First-principles data

compound & space group & method & remark & volume [Å3/atom] \\
\hline
Hg₃Zn₂S₅ & R3m & GGA-PBEsol & - & 22.8 \\
La3MnN & P4/mmm & r²SCAN & doubtful & 25.4 \\